the (100) K2CdCl4 surface [C2/m, monoclinic] (17.2 Å film) was studied in HSE, where its calculated Eg^dir equals 5.258 eV.
Within GGA-PBEsol, the (010) Ag2HgSiS3Se surface [Cm, monoclinic] (3.9 Å film) is found to have a calculated Eg^dir of 0.860 eV.
A free-standing 2D crystal of SrGe2P2 [R-3m, rhombohedral] (2 layers) was studied in HSE, where its calculated Eg^dir equals 0.526 eV.
Within r²SCAN+D3(BJ), the (010) SrYAgSTe2 surface [Cmcm, orthorhombic] (14.3 Å film) is found to have a calculated Eg^dir of 1.466 eV.
Within r²SCAN+D3(BJ)-ATM, the (100) Sr2ZnWO6 surface [I4/m, tetragonal] (8.3 Å film) is found to have a calculated Eg^dir of 2.553 eV.
Sr3As2 [P-3m1, trigonal] was studied in GGA-PBEsol, where its calculated Eg^dir equals 0.738 eV.
Within HSE, the (010) surface of RbNa4I5 [C2/m] (6.9 Å film) is found to have a calculated Eg^dir of 3.899 eV.
The (100) surface of Ta2MoSi2 [P4/mbm] (6.5 Å film) was studied in HSE, where its calculated Eg^dir equals 0.445 eV.